Simulation summary

BN [F-43m], O on N's site next to a vacancy of B, charge +1, spin 3/2, about C3v symmetry, nucleus: B with 4 N at 1.56 to 1.57 Å, 3.81 Å from the atom with the most spin, mean of 3 alike by r²SCAN on HSE06 geometries (remark: a state with opposed spins is lower; not HSE06's ground state; in a test radical the isotropic part was over 25% off the all-electron value) -> isotropic ¹¹B hyperfine coupling constant 0.52 MHz, ¹¹B anisotropic hyperfine constant b (A∥ = a + 2b) 0.48 MHz